Computed values

Formula  Case  Method  Remark  Result
non-crystalline SiO<sub>2</sub> with 4.1 surface OH groups per square nanometer  reaction [C2H3O2]* + Ru(EtCp)2 → EtCp* + [C2H3O2]Ru(EtCp) (Ru(EtCp)2 = bis(ethylcyclopentadienyl)ruthenium) at a full inhibitor layer of acetic acid (bound by AcOH + OH* → C2H3O2* + H2O; 3.4 per nm²), 1.45 nm² periodic slab, gas held at 10 Pa  transition-state theory on rev-vdW-DF2//r²SCAN+rVV10  not checked against measurements; from a constrained structure, not a true saddle; one patch of a glass that a learned potential made; the slab has a lower form; with estimated vibrations  log10 of the net rate per site in s⁻¹ at 150 °C, ignoring competing reactions -31.4; log10 of the net rate per site in s⁻¹ at 250 °C, ignoring competing reactions -26.0; log10 of the net rate per site in s⁻¹ at 350 °C, ignoring competing reactions -22.3
non-crystalline Al<sub>2</sub>O<sub>3</sub> with 7.2 surface OH groups per square nanometer  reaction Mo(CO)6 → Mo(CO)5* + CO at a full inhibitor layer of 1,2,4-triazole (bound by triazole + OH* → C2H2N3* + H2O; 2.7 per nm²), 1.11 nm² periodic slab, gas held at 10 Pa  transition-state theory on ωB97M-V//r²SCAN+rVV10  not checked against measurements; one patch of a glass that a learned potential made; the slab has a lower form; with estimated vibrations  log10 of the net rate per site in s⁻¹ at 150 °C, ignoring competing reactions -10.0; log10 of the net rate per site in s⁻¹ at 250 °C, ignoring competing reactions -8.2; log10 of the net rate per site in s⁻¹ at 350 °C, ignoring competing reactions -7.0
amorphous HfO2 with 6.7 OH per nm²  reaction MoCl5 → MoCl4* + Cl* at a full inhibitor layer of (dimethylamino)trimethylsilane (bound by SiMe3(NMe2) + H* → SiC3H9* + C2H7N; 2.5 per nm²), less one molecule per cell,, 1.19 nm² cell, gas at 10 Pa  transition-state theory on r²SCAN+rVV10  not checked against measurements; one patch of a glass that a learned potential made; the product can fall back, so it assumes a further step that takes 1 s; with estimated vibrations  log10 of the net rate per site in s⁻¹ at 250 °C, ignoring competing reactions -10.6; log10 of the net rate per site in s⁻¹ at 400 °C, ignoring competing reactions -8.0; log10 of the net rate per site in s⁻¹ at 550 °C, ignoring competing reactions -8.0
amorphous Si<sub>3</sub>N<sub>4</sub> film surface with NH<sub>2</sub> and NH site densities of 4.3 and 4.3 nm⁻², respectively  reaction N-H* + Hf(MeCp)2Me(OMe) → N-Hf(MeCp)2Me* + MeOH (Hf(MeCp)2Me(OMe) = methoxo(methyl)bis(methylcyclopentadienyl)hafnium) at a full inhibitor layer of acetic acid (bound by AcOH + NH2* → C2H3O2* + NH3; 4.3 per nm²), less one molecule per cell,, 1.16 nm² periodic slab, gas held at 10 Pa  transition-state theory on r²SCAN+rVV10  not checked against measurements; a spectator ligand has slipped on or left its metal; its edge-sharing tetrahedra may be unusually reactive; one patch of a glass that a learned potential made; the slab has a lower form; with estimated vibrations  log10 of the net rate per site in s⁻¹ at 150 °C, ignoring competing reactions -21.9; log10 of the net rate per site in s⁻¹ at 250 °C, ignoring competing reactions -18.7; log10 of the net rate per site in s⁻¹ at 350 °C, ignoring competing reactions -16.5
bare Ru(0001)  reaction CoCp(CO)2 → Co(C5H5)(CO)* + CO* (CoCp(CO)2 = dicarbonyl(cyclopentadienyl)cobalt) at a full inhibitor layer of bis(dimethylamino)dimethylsilane (bound by SiMe2(NMe2)2 → SiC6H17N2* + ½ H2; 1.9 per nm²), 1.57 nm² cell, gas at 10 Pa  transition-state theory on rev-vdW-DF2//r²SCAN+rVV10  not checked against measurements; from a constrained structure, not a true saddle; the inhibitors move aside, over an unknown barrier; the rate leaves out the wait in a deeper state, so may be far too fast; the top may be a constrained point on the way into the layer; with estimated vibrations  log10 of the net rate per site in s⁻¹ at 150 °C, ignoring competing reactions -1.6; log10 of the net rate per site in s⁻¹ at 250 °C, ignoring competing reactions -1.5; log10 of the net rate per site in s⁻¹ at 350 °C, ignoring competing reactions -1.4
W(110) (clean surface)  reaction MoCp2H2 → MoH(C5H5)2* + H* (MoCp2H2 = bis(cyclopentadienyl)dihydridomolybdenum) at a full inhibitor layer of (dimethylamino)trimethylsilane (bound by SiMe3(NMe2) → SiC5H14N* + ½ H2; 2.0 per nm²), 1.48 nm² periodic slab, gas held at 10 Pa  transition-state theory on r²SCAN+rVV10  not checked against measurements; from a constrained structure, not a true saddle; the inhibitors move aside, over an unknown barrier; the top may be a constrained point on the way into the layer; with estimated vibrations  log10 of the net rate per site in s⁻¹ at 150 °C, ignoring competing reactions -7.2; log10 of the net rate per site in s⁻¹ at 250 °C, ignoring competing reactions -6.0; log10 of the net rate per site in s⁻¹ at 350 °C, ignoring competing reactions -5.2